Computed values

| Crystal | System | Method | Remark | Result |
|---|---|---|---|---|
| a free-standing (-111) film of 5 cation layers cut from monoclinic (P21/c) HfO2 | at -1.5% biaxial strain, bare | r2SCAN+rVV10 | not checked against measurements | surface energy γ (mean of both faces, relative to the equally strained crystal) 1.45 J/m²; energy with respect to strain-free monoclinic bulk (P21/c) 406.5 meV per cation; E_rel of the parent bulk at equal strain (ref. unstrained bulk m-phase, P21/c) 22.9 meV per cation; absolute difference in E_vac between the top and bottom surfaces 0.00 eV |
| vacuum-separated ZrO2 (001) slab containing 2 cation planes and constructed from the tetragonal structure (space group P42/nmc) | Miller indices referred to a 3.6 × 3.6 × 5.2 Å cell, clean surface | HSE06 on r2SCAN+rVV10 geometries | not checked against measurements | surface energy γ (mean of both faces) 1.16 J/m²; ΔE_tot w.r.t. the bulk P21/c phase 1034.3 meV per cation; energy of the uncleaved crystal above the bulk monoclinic phase (space group P21/c) 95.3 meV per cation; absolute difference in E_vac between the top and bottom surfaces 0.00 eV |
| vacuum-separated Hf0.5Zr0.5O2 (110) slab containing 6 cation planes and constructed from the tetragonal structure (space group P42/nmc) | indexed on a 3.6 × 3.6 × 5.2 Å cell, Hf and Zr in alternate planes, at +3% biaxial strain, bare, held to its symmetry | one-shot HSE06 on r2SCAN+rVV10 orbitals and geometries | not checked against measurements; keeps its phase only while its symmetry is held | surface energy γ (mean of both faces, relative to the equally strained crystal) 2.01 J/m²; energy with respect to strain-free monoclinic bulk (P21/c) 780.3 meV per cation |